DFT results

amorphous Ga-Zn oxide (Ga:Zn = 1:1), metal with a share of the trapped electrons at an O vacancy holding one H (charge -1; with two electrons trapped on metals) by LAK ΔSCF on r2SCAN geometries (remark: not checked against measurements; a learned potential made the glass; some sites may ionize in a larger cell; some sites aren't minima in HSE06; some sites include a lasting rearrangement of the glass) -> intersite spread in the chemical shift of the Zn 2p photoelectron binding energy (1σ, restricted to the 23 sites where that atom is Zn) 0.35 eV
InGaZnO₄ in a low-density amorphous state at 5.24 g/cm³, metal with a share of the trapped electrons at interstitial H (charge -1; with two electrons trapped on metals) by HSE06 ΔSCF on r2SCAN geometries (remark: not checked against measurements; a learned potential made the glass; some sites may ionize in a larger cell; most sites include a lasting rearrangement of the glass; most sites are probably less stable than at charge +1) -> intersite spread in the chemical shift of the Zn 2p photoelectron binding energy (1σ, restricted to the 5 sites where that atom is Zn) 0.34 eV